compound  symmetry  system  method  result
OsNbO4  #30  -  DFT (r2SCAN)  atomic volume 10.9 Å³ per atom
Y2AgIn2  #12  -  DFT (r2SCAN)  magnetic moment 0.00 μ_B/atom
Sc3GeSe2  #71  -  DFT (r2SCAN)  theoretical density 4.90 g/cc; energy relative to the most stable decomposition products -19 meV per atom; atomisation energy per atom 5.11 eV/atom; density of states at the Fermi level 0.31 per eV per atom
In2TeSe4  #87  -  r²SCAN+rVV10  enthalpy of formation -0.49 eV/atom
HgBeTe2  #84  -  r²SCAN+rVV10  atomic volume 32.2 Å³ per atom
Li3Ni2N2  Pmm2  -  DFT (r2SCAN)  theoretical density 3.27 g/cc; energy relative to the most stable decomposition products 57 meV per atom; atomisation energy per atom 3.70 eV/atom; density of states at the Fermi level 0.27 per eV per atom
TiMnFeGa  #216  j: 0.85, double counting: fixed, bands: pbesol, kelvin: 600  PBEsol+DMFT at 600 K with J = 0.85 eV and a fixed double counting  smaller of the magnetic-ion shares of the valence and conduction band edge states in DMFT, taken as 0 when no gap exists or a wide band sets it 0.00 %
LaGa3O6  #60  -  DFT (r2SCAN)  theoretical density 6.08 g/cc; atomisation energy per atom 5.42 eV/atom
Be2V(PO4)2  #14  -  r²SCAN+U  calculated band gap 3.33 eV
Ti3RuGa2Ge3  P63/mcm  -  DFT (r2SCAN)  atomic volume 15.6 Å³ per atom
Sc2NbO5  #14  -  DFT (r2SCAN)  atomic volume 12.1 Å³ per atom
Mg3ScN3  #194  -  DFT (r2SCAN)  theoretical density 3.14 g/cc; atomisation energy per atom 4.55 eV/atom
BaLa3As3S  #129  -  DFT (r2SCAN)  magnetic moment 0.00 μ_B/atom
ScZn2Ge3  #166  -  DFT (r2SCAN)  theoretical density 5.61 g/cc; energy relative to the most stable decomposition products 16 meV per atom; atomisation energy per atom 3.40 eV/atom; density of states at the Fermi level 0.10 per eV per atom
YFe2OsB2  #166  -  DFT (r2SCAN)  enthalpy of formation -0.33 eV/atom
WBi3  #166  -  r²SCAN+rVV10  enthalpy of formation 0.37 eV/atom
Co3Ga2Ge (100) surface  #65  -  DFT (r2SCAN)  E_surf 1.35 J m-2
VCrMn4Ge2C2  #38  -  DFT (r2SCAN)  shear modulus 83 GPa; modulus of elasticity in tension 210 GPa
NaCl-type lithium iodide (311) surface  -  -  DFT (r2SCAN)  E_surf 0.17 J m-2
Nb5Se4  I4/m  -  r²SCAN+rVV10  magnetic moment 0.00 μ_B/atom
Sn2Sb2O5  #20  -  r²SCAN+rVV10  theoretical density 6.52 g/cc; energy relative to the most stable decomposition products 45 meV per atom; atomisation energy per atom 4.50 eV/atom; density of states at the Fermi level 0.02 per eV per atom
Pb2Ni2O7  #227  -  DFT (r2SCAN)  atomic volume 11.0 Å³ per atom
Y2Mn3P4  #164  -  r²SCAN+rVV10  theoretical density 4.29 g/cc; energy relative to the most stable decomposition products 83 meV per atom; atomisation energy per atom 4.78 eV/atom; density of states at the Fermi level 0.03 per eV per atom
In2WO7  C2/c  -  r²SCAN+rVV10  theoretical density 6.84 g/cc; energy relative to the most stable decomposition products 72 meV per atom; atomisation energy per atom 5.20 eV/atom